| Crystal | Case | Method | Remark | Solute segregation energy, referenced to a substitutional site in bulk Mo (negative values favour segregation) [eV] |
|---|---|---|---|---|
| Re at the Σ7 (321)[-111] symmetric tilt grain boundary in bcc Mo | substituting on the most compressed Mo site, one solute atom per 0.93 nm² | r²SCAN | this method missed its lab check | -0.36 |